Computed values

dissociation of Ta(NH3)I* into Ta(NH2)I* and H* on N-terminated ε-TaN(10-11) by harmonic transition-state theory on rev-vdW-DF2 (remark: this method missed its lab check on barriers; the barrier may be too low, as DFT didn't follow the whole path) -> decadic logarithm of the forward rate coefficient in s⁻¹ at 200 °C 7.9, decadic logarithm of the forward rate coefficient in s⁻¹ at 300 °C 8.7, decadic logarithm of the forward rate coefficient in s⁻¹ at 400 °C 9.2, log10(k_rev/s⁻¹) at 300 °C, per site at unit coverages -3.5
gas-phase reaction Zr(N(CH3)2)4 → Zr(CH3NCH2)(N(CH3)2)2 + HN(CH3)2 by transition-state theory on r2SCAN-D4//PBE0-D3(BJ) with Lindemann falloff (remark: the same calculation in ωB97M-V missed its lab check on main-group rates; the saddle lies below the separated products) -> lg(k_upper / s⁻¹) at 300 °C, 100 Pa of N2 -2.7
Si (Fd-3m), recoiling Si atom, bonded to 4 Si, 144-atom cell at 0 K, kicked along [1 0.28 0.54], 26° from pointing at a bonded neighbour, on a line that passes 1.0 Å from the Si atom 2.1 Å ahead, one trajectory after a recoil of 20.6 eV by DFT (r2SCAN) (remark: not checked against measurements) -> trajectory's peak potential energy above that of the defect-free crystal 17.77 eV
amorphous ternary oxide containing indium and gallium in a mole ratio of 3 to 1, O atom (bonded to 4 In at 2.16 to 2.30 Å), melt-quench model no. 3, without defects by r2SCAN with semicore states (remark: such values missed their lab check; a learned potential made the glass) -> ¹⁷O QCC (C_Q) 1.51 MHz
LuPdIn (P-62m, hexagonal) by PBEsol + Boltzmann transport (remark: the same calculation in r2SCAN missed its lab check) -> a-axis phonon-limited resistivity at 373 K 72.0 μΩ-cm, ρ_c(373 K), phonon-limited 30.6 μΩ-cm, direction-averaged phonon-limited resistivity at 373 K 49.6 μΩ-cm
Si/Ti-terminated Ti5Si3(0001) with adsorbed SiH4 by detailed balance with unit sticking on rev-vdW-DF2 (remark: this method missed its lab check on binding energies; the program warned about an electronic state) -> desorption rate constant at 200 °C, log10(k/s⁻¹) -8.9, desorption rate constant at 300 °C, log10(k/s⁻¹) -4.5, desorption rate constant at 400 °C, log10(k/s⁻¹) -1.4
gaseous IrHF3, name: trifluorohydridoiridium by ωB97M-V//ωB97X-D3(BJ) (remark: spin-contaminated) -> Ir 5d character of the vertically ionized orbital 63 %, F 2p character of the vertically ionized orbital 31 %, r.m.s. radius of the orbital that loses an electron on vertical ionisation 1.4 angstrom
Cl⁻ formation from gaseous MoCl2Br3 by electron-induced ion-pair dissociation, leaving MoClBr3⁺ by ωB97M-V//ωB97X-D3(BJ) (remark: not checked against measurements) -> 0 K thermochemical threshold energy 6.78 eV
β-Ga2O3 (C2/m) with Mo on 1.67% of the Ga sites (6.3×10²⁰ cm⁻³), periodic array of neutral dopants, site beside 6 O, at the undoped r2SCAN lattice, no spin-orbit coupling by DFT (r2SCAN) (remark: not checked against measurements) -> conduction electron group velocity as a fraction of the undoped band's at the filling level for one electron per dopant atom, corrected for folding by the dopant superlattice 0.99, unfolded conduction-band spectral weight at the Fermi level expected for one electron per dopant 98 %, Mo character of the CB (at E_F for 1 e⁻ per dopant) 0.4 %, contribution of the replaced host atom to the conduction band before doping, at the Fermi level for one electron per dopant 0.9 %
adsorbate-free Cu2O(111), ordered monolayer of the thiol C11H24S (R-SH → RS* + H*, R = undecyl, H* on a surface anion), 4.84 molecules/nm², 3 per cell by r2SCAN+rVV10 on rev-vdW-DF2 geometries (remark: this kind of calculation missed its lab check; such changes were mostly too negative; a non-stoichiometric surface may be more stable; the molecules pull a cation off the surface, and may etch it) -> work function shift ΔΦ on coating (vacuum-level step, excluding band bending) -1.66 eV
Al-terminated γ-TiAl(110) with one Al atom replaced by Ti at a depth of 5.5 Å, orientation given in four-atom-cell notation by r2SCAN+rVV10 on rescaled rev-vdW-DF2 geometries (remark: the same calculation in rev-vdW-DF2 missed its lab check on pure metals; the slab may have a lower magnetic state) -> E_sub (Ti replacing Al, solid Ti and Al as references) 1.11 eV
amorphous 1:2:1 indium-gallium-zinc oxide, O atom (bonded to 2 In and 1 Ga; 2.89 Å from the defect) at an O vacancy holding one H (charge -1; as H on metal; the missing O was bonded to 2 In and 1 Ga; nearest metals Ga at 1.6 Å, In at 1.9 Å, In at 2.3 Å, In at 3.2 Å and Zn at 3.3 Å) by DFT (r2SCAN) (remark: such values missed their lab check; a learned potential made the glass; metals trap two of the electrons, and in HSE06 such forms are almost never as stable as charge +1) -> ¹⁷O QCC (C_Q) 5.39 MHz, η_Q 0.56
O-vacancy defect near the Hf0.5Zr0.5O2(100) (orthorhombic)/SiO2 (amorphous) interface, 5.0 Å into the amorphous SiO2 from interface 1, total charge 0, reaction: Si-Si + H2O → Si-OH + H-Si by RPBE (remark: one path at one site in one model; may include a change elsewhere in the stack; the products have a lower arrangement; not checked against measurements) -> formation energy of the final state from the neutral site and gas-phase H2O -0.96 eV
one Si atom on free-standing monolayer h-BN with a single N vacancy, the relaxed defect's two sides differ, and one is called the upper, where it lands from below by HSE06-D3(BJ) on r2SCAN+rVV10 geometries -> total spin moment M_s 1 Bohr magnetons, calculated E_gap(Γ) for a sheet supercell of 71 atoms 2.27 eV
AlCl3 on amorphous InGaZnO4 with 6.9 OH/nm², not dissociated, surface concentration 0.86E14 cm-2 by rev-vdW-DF2//r2SCAN+rVV10 (remark: not checked against measurements; one small patch, and a learned potential made the glass; the surface is metastable, as it has a lower form; a bond of the surface opens) -> E_ad referenced to 0.5 Al2Cl6 -1.89 eV
nickel monosilicide (Pnma, orthorhombic), substitutional Pt-Pt pair on Ni sites, MnP prototype, 96 atoms in the defect-free supercell by DFT (r2SCAN) -> Pt–Pt distance in the lowest-energy configuration found 3.41 angstrom
2H-WSe2 (P63/mmc), As on W's site by hybrid DFT (HSE06) (remark: this charge state isn't settled) -> shortest As–Se separation, defect charge -2 2.52 angstrom, As off-site displacement, q = -2 0.56 angstrom
polar orthorhombic (Pca21) Hf0.5Zr0.5O2 with Al on 12.5% of the cation sites, Ce on 6.25% of the cation sites and compensating vacancies on 3.12% of the O sites, stress-free, one quasi-random Hf13Zr13Al4Ce2O62 cell, single domain, axis 1 the long one and 3 along the polarization as counted from fluorite by hybrid DFT (HSE06) (remark: not checked against measurements; the polar phase is strongly distorted) -> elastic constant C11 238 GPa, elastic constant C22 328 GPa, elastic constant C33 338 GPa, elastic constant C23 96 GPa, elastic constant C13 50 GPa, elastic constant C12 77 GPa
pristine W(110), reaction Hf(MeCp)2Me(OMe) → Hf(MeCp)2(OMe)* + Me* (Hf(MeCp)2Me(OMe) = methoxo(methyl)bis(methylcyclopentadienyl)hafnium) at a full inhibitor layer of (dimethylamino)trimethylsilane (bound by SiMe3(NMe2) → SiC5H14N* + ½ H2; 2.0 per nm²), 1.48 nm² supercell, gas pressure 10 Pa by transition-state theory on r2SCAN+rVV10 (remark: not checked against measurements; a product has no bond to the surface, and might desorb; an unconfirmed saddle; the inhibitors move aside, over an unknown barrier; with estimated vibrations) -> log10 of the site-normalised net rate (s⁻¹) at 150 °C, parallel reactions not considered -19.4, log10 of the site-normalised net rate (s⁻¹) at 250 °C, parallel reactions not considered -16.7, log10 of the site-normalised net rate (s⁻¹) at 350 °C, parallel reactions not considered -15.2
low quartz (silica), Si vacancy defect next to an As-for-Si substitution, charge 0, spin 1/2, about C1 symmetry, nucleus: Si with 4 O at 1.60 to 1.62 Å, 3.6 Å from the atom with the most spin by hybrid DFT (HSE06) -> Voronoi atomic spin population ρ 0.000 electrons
aqueous-phase attack of the HF2⁻ ion that cleaves the Si–N bond of Si(NH2)2F-NHSiH3 (a cluster representing silicon nitride), 4 added explicit waters, c(etchant) = 1 mol/L, along the associative path by LC-ωPBE-D3(BJ)/SMD//B3LYP-D4 (remark: this method missed its lab check) -> ΔG(separated reactants → adduct IM3) at 25 °C -7.4 kJ mol⁻¹, fourth transition-state free energy with respect to infinitely separated reactants (hydrogen transfer, 25 °C) 4.5 kJ mol⁻¹, relative Gibbs energy of intermediate 4 (adduct, 25 °C, separated reactants taken as zero) -2.4 kJ mol⁻¹, G(TS5) − G(separated reactants) for H transfer at 25 °C 19.6 kJ mol⁻¹, free energy of intermediate 5 (adduct) at 25 °C with respect to the separated reactants 16.3 kJ mol⁻¹, ΔG‡ of the Si-N bond-breaking transition state TS6 with respect to the separated reactants at 25 °C 22.6 kJ mol⁻¹
amorphous 2:3:1 indium-gallium-zinc oxide, Ga atom (bonded to 5 O; 2.54 Å from the defect) at interstitial H (charge +1; as a hydroxyl; nearest metals Ga at 2.4 Å, Ga at 2.5 Å, Ga at 2.8 Å, Ga at 2.8 Å and In at 3.2 Å) by DFT (r2SCAN) (remark: not checked against measurements; a learned potential made the glass; without the cell's charged background, about 0.2 eV higher per unit of positive charge; with the core hole its sign may differ) -> initial-state chemical shift of the Ga 1s binding energy from its mean in the defect-free film 0.53 eV, Ga 1s binding energy shift in the initial-state approximation, relative to the same atom without the defect 0.12 eV
amorphous 5:1:3 indium-gallium-zinc oxide, In atom (bonded to 5 O; 3.98 Å from the defect) at an O vacancy (charge 0; the missing O was bonded to 1 Ga and 2 Zn; nearest metals Ga at 1.6 Å, Zn at 1.7 Å, Zn at 1.7 Å, Zn at 3.0 Å and Zn at 3.2 Å) by LAK on r2SCAN geometries (remark: such values missed their lab check, which had only other elements; a learned potential made the glass) -> ¹¹⁵In C_Q -202 MHz
the reaction CH2CHNH2* → CHCHNH2* + H* on Al/Ni-terminated NiAl(110) by rev-vdW-DF2 (remark: this method missed its lab check) -> intrinsic activation energy of the surface step, from the adsorbed reactant 0.70 eV, saddle-point energy with respect to the gaseous reactant -0.17 eV
breaking of the Si-O bond of Si(OH)3-OH by acid hydrolysis with H3O⁺ as the aqueous etchant, 3 added explicit waters, c(etchant) = 1 mol/L, along the associative path by ωB97M-V/SMD//B3LYP-D4 (remark: this method missed its lab check; the change with temperature is unreliable; probably too high, as the hydronium must stay beside the bond) -> Gibbs energy of activation at 80 °C taken as the largest increase from the reactants or any preceding minimum 77.9 kJ mol⁻¹, per-bond log10 TST rate (rate in s⁻¹) for 1 M etchant at T = 80 °C 1.3, Gibbs energy of activation at 160 °C taken as the largest increase from the reactants or any preceding minimum 93.4 kJ mol⁻¹, per-bond log10 TST rate (rate in s⁻¹) for 1 M etchant at T = 160 °C 1.7
surface reaction C5H5* → cyclo[CCHCHCHCH]* + H* over Ir(111) by rev-vdW-DF2 (remark: this method missed its lab check) -> intrinsic activation energy of the surface step, from the adsorbed reactant 1.15 eV
germanium (Fd-3m, cubic), (111) CTB, at a hole carrier density n_h of 10×10^20 cm^-3 by PBEsol on r2SCAN geometries (remark: not checked against measurements) -> fault energy per unit area 29.9 mJ/m²
polar orthorhombic (Pca21) ZrO2 with Sr on 6.25% of the cation sites and Mo on 6.25% of the cation sites, σ = 0, Zr28Sr2Mo2O64 SQS (one configuration), monodomain, direction 1 = longest axis, direction 3 = +P defined from the fluorite structure by DFT-PBEsol (remark: not checked against measurements) -> elastic constant C44 70 GPa, elastic constant C55 65 GPa, elastic constant C66 99 GPa
reaction Cu(iPr-amd)* + O* → Cu(CH3CH(CH3)NC(CH3)NC(CH3)CH3)* + OH* on Cu(111), iPr-amd: N,N'-diisopropylacetamidinate by optB88-vdW//rev-vdW-DF2 (remark: this method puts whole depositions too far uphill) -> ΔE of reaction with adsorbates at infinite separation -0.59 eV
gaseous SiMe2(NCO), name: (isocyanato)dimethylsilicon by B2GP-PLYP-D3(BJ)//ωB97X-D3(BJ) (remark: not checked against measurements) -> vertical IP 7.66 eV, adiabatic ionization energy 6.49 eV, vertical electron affinity (VEA) 0.74 eV, EA (adiabatic) 1.45 eV, E(neutral) − E(anion) at the anion's equilibrium geometry 2.12 eV
first-order saddle point on the gas-phase ligand-exchange pathway from TiBr4 + SiH(CH3)3 to TiHBr3 + SiBr(CH3)3, singlet PES by ωB97X-D3(BJ) -> interatomic distance R(Si-Br) of the incipient bond 2.60 angstrom, Mayer bond index for the forming Si-Br bond 0.50
gas-phase insertion reaction of SiH2 with SiH(CH3)3 giving CH3Si(CH3)2SiH3 by ωB97X-D3(BJ) -> Hirshfeld charge on the less positive Si at the reaction site in the product 0.17 e, Hirshfeld charge on the more positive Si at the reaction site in the product 0.29 e